Simulation summary

| formula | symmetry | theory | B<sub>0</sub> [GPa] |
|---|---|---|---|
| Co<sub>4</sub>Al<sub>4</sub>Si<sub>3</sub>Ge | I4mm | DFT (PBEsol) | 154 |
| Pb<sub>4</sub>CdSe<sub>5</sub> | R-3m | DFT (PBEsol) | 57 |
| Mo<sub>4</sub>Cr | I4/m | DFT (PBEsol) | 277 |
| Sr<sub>2</sub>PN | Cm | DFT (PBEsol) | 35 |
| Nb<sub>3</sub>C<sub>2</sub> | R3m | PET-OMAD-S (machine-learned potential) | 207 |
| AuIn3As2Te2 | P-4m2 | DFT (PBEsol) | 52 |
| ScPdAgZn | F-43m | MACE-MPA-0 (machine-learned potential) | 91 |
| CdHg<sub>5</sub>Te<sub>6</sub> | P31m | SevenNet-l3i5 (machine-learned potential) | 34 |